DFT results

Crystal  Space group  System  Theory  Remark  Result
α-cristobalite SiO$_2$(101) terminated by 4.9 non-geminal single silanol groups per nm²  -  reaction O-Hf(C5H5)(NMe2)2* + H → O-Hf(C5H5)(NMe2)* + HNMe2 (ligand's removal by a hydrogen atom; following O-H* + HfCp(NMe2)3 → O-Hf(C5H5)(NMe2)2* + HNMe2; the grafted Hf is bonded to one O of the surface), slab model with a 1.63 nm² lateral cell  HSE06-D3(BJ)//r2SCAN+rVV10  not checked against measurements; the surface has already gained unpaired spins  activation barrier (from the adsorbed state) 0.19 eV
gadolinium- and cerium-doped Pca2_1 ZrO$_2$ with the two dopants on 6.25% and 3.12% of the cation sites respectively and 1.56% of the O sites vacant for charge compensation  -  stress-free, single Zr$_{29}$Gd$_2$CeO$_{63}$ special quasirandom structure, collective polarization reversal through the nonpolar tetragonal intermediate  r2SCAN+rVV10  not checked against measurements  switching barrier 31.7 meV per formula unit; energy of the reversed state relative to the start, with the dopants left in place 26.1 meV per formula unit; spontaneous polarization (half the charge switched along c) 44.1 μC/cm²
180° domain wall of (010) orientation in HfO$_2$ in its polar orthorhombic Pca2_1 structure  -  with the tetragonal pattern reversed and the polar layers in register, which is locally Pbca, strained across the polar axis by 0% along a and -3% along b  DFT (r2SCAN)  not checked against measurements; a lower form on the path isn't counted  wall energy -67.3 mJ/m²; barrier for the whole wall to move one step (with oxygen crossing the cation plane) 192.0 mJ/m²
underdense amorphous InGaZnO$_4$ of density 4.75 g/cm³  -  O atom (bonded to 1 In and 2 Ga; 2.81 Å from the defect) at interstitial H (charge +1; as a hydroxyl; nearest metals Zn at 2.6 Å, In at 2.6 Å, In at 2.7 Å, Ga at 3.3 Å and Ga at 3.6 Å)  HSE06 on r2SCAN geometries  such values missed their lab check; a learned potential made the glass; includes a lasting rearrangement of the glass  quadrupole coupling C_Q of ¹⁷O 5.16 MHz
Zn in fcc Ir at the Σ = 11 symmetric tilt boundary, GB plane (113), rotation axis [1$\bar{1}$0]  -  on the most open Ir site of the GB, 1 solute/0.86 nm²  DFT (r2SCAN)  this method missed its lab check  segregation energy from a substitutional site in bulk Ir (negative if bound) -0.14 eV
acetone adsorbed on bare Mo(110)  -  adsorbed as the whole molecule, 0.89 per square nanometre  vdW-DF2  the same calculation in r2SCAN+rVV10 missed its lab check  adsorption energy (negative if bound) -1.32 eV
LiPdH  P4/mmm  r2SCAN structure  r2SCAN + spin-orbit coupling  -  ballistic conductance per area (across the (001) plane) 0.471 ×10¹⁵ S/m²; ballistic conductance per area (across the (100) plane) 0.537 ×10¹⁵ S/m²; ballistic conductance per area (across the (110) plane) 0.455 ×10¹⁵ S/m²; ballistic conductance per area (across the (101) plane) 0.532 ×10¹⁵ S/m²; ballistic conductance per area (across the (111) plane) 0.485 ×10¹⁵ S/m²
amorphous ternary oxide containing gallium and zinc in a mole ratio of 1 to 1  -  O atom (bonded to 2 Ga and 1 Zn at 1.83 to 2.05 Å) (the higher in coupling of 2 such), sample 1, generated by quenching, no defect introduced  DFT (r2SCAN)  such values missed their lab check; a learned potential made the glass  quadrupole coupling C_Q of ¹⁷O 6.08 MHz; field-gradient asymmetry η 0.71
third transition state in the aqueous cleavage of the Si-O bond of Si(OH)2F-OSi(OH)3 (a cluster model of SiO2) by water (helped by F⁻)  -  3 further explicit waters, etchant at 1 mol/L, associative path; at this point: Si-O breaks and H transfer  B3LYP-D4/C-PCM  -  Si-O distance (bond to the leaving group) 2.290 Å; magnitude of the imaginary frequency 124 cm-1
CaPdCd2  Pnma  r2SCAN structure, axes c < a < b  DFT (PBEsol)  -  ballistic conductance per area (across the (111) plane) 0.454 ×10¹⁵ S/m²
sodium interstitial in amorphous ZrSiO$_4$  -  defect charge +1, ensemble average over cells  DFT (r2SCAN)  a learned potential made the glass  Bader charge of Na (at the transition state of migration) 0.88 e; net spin moment (at the transition state of migration) 0 μB; distance from Na to its nearest atom (at the transition state of migration) 2.10 Å; strain energy of the glass (at the transition state of migration) 0.90 eV
isolated system of one neutral neon atom and one neutral technetium atom  -  energies in the center-of-mass system, classical scattering by the repulsive branch of the lowest state identified  scalar-relativistic PBE0  not checked against measurements  momentum-transfer cross section (at 100 eV) 3.11 Å²; momentum-transfer cross section (at 300 eV) 1.77 Å²; momentum-transfer cross section (at 1000 eV) 0.907 Å²; momentum-transfer cross section (at 3000 eV) 0.423 Å²
fragmentation CH$_2$NH$_2$(a) → CH$_2$(a) + NH$_2$(a) on (10$\bar{1}$1)-oriented ε-TaN with nitrogen termination  -  -  RPBE//rev-vdW-DF2  -  activation barrier from the adsorbed reactant 0.96 eV
IrO$_2$ (iridium(IV) oxide)  P4$_2$/mnm  migration of the H interstitial, without tunneling correction, fastest diffusion direction [001]  r2SCAN+rVV10 + harmonic transition-state theory on rescaled r2SCAN geometries and vibrations  not checked against measurements  log10 of the diffusivity in m²/s (100 °C) -16.9; log10 of the diffusivity in m²/s (400 °C) -12.0; log10 of the diffusivity in m²/s (800 °C) -9.7; activation energy of diffusion (Arrhenius slope at 400 °C) 0.82 eV; log10 of the diffusion prefactor D0 in m²/s (400 °C) -5.9
α-Al2O3  R-3c  Nb on Al's site, in its lowest form at each charge  DD-r2SCAN  not checked against measurements  relaxation volume (charge +2, Fermi level at the valence band top) 9.3 Å³; relaxation volume (charge +2, Fermi level at the conduction band bottom) 25.4 Å³; slope of the formation energy with tensile biaxial strain in the (001) plane (charge +2, Fermi level at the valence band top) -92 meV/%; slope of the formation energy with tensile strain under uniaxial stress along [100] (charge +2, Fermi level at the valence band top) -32 meV/%
AlN in the B4 (wurtzite) structure  -  (0001) film, equibiaxial strain -2%, lowest known unconstrained path from this search for polarization switching in 48 f.u.  DFT (LDA)  not checked against measurements  switching barrier 108.2 meV per formula unit
a-In–Ga–Zn–O with cation ratio In:Ga:Zn = 5:1:6  -  Zn atom (bonded to 4 O at 1.94 to 2.07 Å), sample 2, generated by quenching, no defect introduced  r2SCAN with semicore states  such values missed their lab check; a learned potential made the glass  quadrupole coupling C_Q of ⁶⁷Zn 35.5 MHz
Al (aluminium)  Fm$\bar{3}$m  Al vacancy (V$_{Al}$)  DFT (PBEsol)  the same calculation in r2SCAN missed its lab check on diffusion in compounds, but not in pure metals  formation energy 0.77 eV
YPdGe  Imm2  r²SCAN meta-GGA geometry, axes labelled b, c, a from longest to shortest  DFT (PBEsol)  -  product ρλ of resistivity and mean free path (constant mean free path, along a) 14.5 ×10⁻¹⁶ Ω m²; product ρλ of resistivity and mean free path (constant mean free path, along b) 49.3 ×10⁻¹⁶ Ω m²; product ρλ of resistivity and mean free path (constant mean free path, along c) 43.1 ×10⁻¹⁶ Ω m²; product ρλ of resistivity and mean free path (constant mean free path, from the conductivity's mean over directions) 26.7 ×10⁻¹⁶ Ω m²
adsorbed TiBr$_4$ on hydroxylated anatase-TiO$_2$(001), 4.7 terminal OH/nm²  -  adsorbed as the whole molecule, 0.78 per square nanometre  HSE06-D3//r2SCAN+rVV10  not checked against measurements; the real surface's reconstruction is left out  adsorption energy (negative if bound) -1.26 eV
gaseous CF3CHCHC(CF3)O  -  10 Pa partial pressure, N$_2$ buffer gas at 100 Pa  unimolecular rate theory on r2SCAN-D4//PBE0-D3(BJ)  the same calculation in ωB97M-V missed its lab check on main-group rates; faster routes may be missing  log10 of an upper bound on the total one-step unimolecular decomposition rate in s⁻¹ (100 °C) -19.6; log10 of an upper bound on the total one-step unimolecular decomposition rate in s⁻¹ (200 °C) -11.1; log10 of an upper bound on the total one-step unimolecular decomposition rate in s⁻¹ (300 °C) -5.6; log10 of an upper bound on the total one-step unimolecular decomposition rate in s⁻¹ (400 °C) -1.8; temperature at which an upper bound on the total one-step unimolecular decomposition rate reaches 0.01 s⁻¹ 395 °C
bare Ru(0001) versus amorphous Si2N2O with 1.7 NH2, 3.4 OH and 3.4 NH per nm²  -  initial uptake of tricarbonyl(trimethylenemethane)ruthenium after the inhibitor aniline (100 Pa; a layer with a one-molecule gap in each cell wherever it stays), precursor at 10 Pa  transition-state theory on rev-vdW-DF2//r2SCAN+rVV10 (no better than guessing on published processes)  this method missed its lab check on sticking probabilities; first steps on ideal surfaces, not a film's selectivity; one patch of a glass that a learned potential made; the limits are for a further step that takes 1 s or no time; the slab has a lower form; this approach missed its lab check on selectivity; uptake on Ru(0001) may be too high  lower limit of log10 of the uptake rate on Ru(0001) over that on Si2N2O (150 °C) 10.3; lower limit of log10 of the uptake rate on Ru(0001) over that on Si2N2O (250 °C) 9.3; lower limit of log10 of the uptake rate on Ru(0001) over that on Si2N2O (350 °C) 8.5; upper limit of log10 of the uptake rate on Ru(0001) over that on Si2N2O (150 °C) 15.0; upper limit of log10 of the uptake rate on Ru(0001) over that on Si2N2O (250 °C) 14.7; upper limit of log10 of the uptake rate on Ru(0001) over that on Si2N2O (350 °C) 13.0
Si (elemental silicon)  -  Al-S pair (Al$_{Si}$–S$_{Si}$), charge 0, spin 1/2, about Cs symmetry, nucleus: Si with 3 Si at 2.32 Å, with the most spin  hybrid DFT (HSE06)  -  net spin on the atom (in its Voronoi cell) 0.369 electrons; net s spin on the atom (in its PAW sphere) 0.019 electrons; net p spin on the atom (in its PAW sphere) 0.132 electrons
H/Ru(0001) (1 ML, fcc hollow)  -  surface Ru atom (bonded to 2 H and 9 Ru, and to O of the adsorbate; level with the adsorbate-free surface's top heavy atom; one of 3 alike) beside reacted MeCHO (turned into C2H5O (with H from the slab, on Ru)), adsorbate coverage of 0.99 per nm²  PBEsol ΔSCF on r2SCAN+rVV10 geometries  other products may be lower  core-level Ru 3d5/2 binding energy (from the Fermi level, calibrated to one measured line) 279.97 eV; core-level Ru 3d5/2 binding-energy shift (relative to the substrate's own line) -0.02 eV
polar orthorhombic (Pca21) ZrO2 with Bi on 18.8% of the cation sites and compensating vacancies on 4.69% of the O sites  -  stress-free, one quasi-random Zr26Bi6O61 cell, single domain, axis 1 the long one and 3 along the polarization as counted from fluorite  DFT (PBEsol)  not checked against measurements; a more distorted form of the stress-free polar phase is lower; uncertain, as one strain is very soft  piezoelectric constant d33 5.7 pm/V; piezoelectric constant d31 -0.1 pm/V; piezoelectric constant d32 -28.1 pm/V; piezoelectric constant d15 -19.5 pm/V; piezoelectric constant d24 2.9 pm/V
pristine W(110)  -  reaction HfCl4 → HfCl3* + Cl* at a full inhibitor layer of (dimethylamino)trimethylsilane (bound by SiMe3(NMe2) → SiC5H14N* + ½ H2; 2.0 per nm²), less one molecule per cell,, 10 Pa gas pressure, 1.48 nm² cell  transition-state theory on rev-vdW-DF2//r2SCAN+rVV10  not checked against measurements; the product can fall back, so it assumes a further step that takes 1 s; with estimated vibrations  log10 of the net rate per site in s⁻¹, ignoring competing reactions (150 °C) -2.3; log10 of the net rate per site in s⁻¹, ignoring competing reactions (250 °C) -1.7; log10 of the net rate per site in s⁻¹, ignoring competing reactions (350 °C) -1.4
amorphous ternary oxide containing indium and zinc in a mole ratio of 5 to 1  -  O atom (neighbours Zn at 2.00 Å (which has 4 O), In at 2.11 Å (5 O), In at 2.19 Å (5 O), In at 2.40 Å (6 O); 3.39 Å from the defect) at an O vacancy holding one H (charge +1; as H on metal; the missing O was bonded to 4 In and 1 Zn; nearest metals Zn at 1.9 Å, In at 2.4 Å, In at 2.6 Å, In at 2.8 Å and In at 2.8 Å)  r2SCAN ΔSCF  not checked against measurements; a learned potential made the glass; without the cell's charged background, about 0.2 eV higher per unit of positive charge  core-level O 1s binding-energy shift (relative to its element's mean in the defect-free film) 0.29 eV
gaseous Ir(NH2)2  -  name: diamidoiridium  binary-encounter-Bethe (BEB) theory on Hartree-Fock orbitals with an ωB97M-V threshold  not checked against measurements; Hartree-Fock's electronic state may differ from DFT's  total electron-impact ionization cross section at 70 eV 11.5 Å²; total electron-impact ionization cross section at 100 eV 11.2 Å²; total electron-impact ionization cross section at 200 eV 9.06 Å²; total electron-impact ionization cross section at 500 eV 5.41 Å²; total electron-impact ionization cross section at 1000 eV 3.30 Å²
gas-phase dissociative electron attachment e⁻ + BH2(NHMe) → BH2 + NHMe⁻  -  -  ωB97M-V//ωB97X-D3(BJ)  not checked against measurements  thermochemical threshold energy at 0 K 5.52 eV
hydrogen-transfer step N$_2$H$_4$* + Me-amd* → NH$_2$NH* + HMe-amd* over Ni(111)  -  HMe-amd: N,N'-dimethylacetamidine, Me-amd: N,N'-dimethylacetamidinate  r2SCAN+rVV10//rev-vdW-DF2  the same calculation in rev-vdW-DF2 missed its lab check  activation barrier from the separately adsorbed reactants 0.68 eV
the gas-phase reaction Al(Me-amd)(C2H5)2 → Al(Me-amd) + CH3CH2CH2CH3  -  Me-amd: N,N'-dimethylacetamidinate  r2SCAN+rVV10//PBE0-D3(BJ)  not checked against measurements  reaction enthalpy at 298 K 163.6 kJ/mol
chlorine-covered silicon (001) 2×1 surface  -  reaction GeH4(g) + Cl* → GeH3* + HCl(g) (exchange with a surface group; the two bonds swap partners) at a surface Ge atom next to Ge, slab model with a 2.36 nm² lateral cell  transition-state theory on RPBE//r2SCAN+rVV10  not checked against measurements  log10 of the rate of crossing the barrier in s⁻¹ (from the gas at 1 Torr, per free site, 400 °C) -14.1; log10 of the rate of crossing the barrier in s⁻¹ (from the gas at 1 Torr, per free site, 600 °C) -10.1; log10 of the rate of crossing the barrier in s⁻¹ (from the gas at 1 Torr, per free site, 800 °C) -7.6; log10 of the rate of crossing the barrier in s⁻¹ (from the gas at 1 Torr, per free site, 1000 °C) -5.8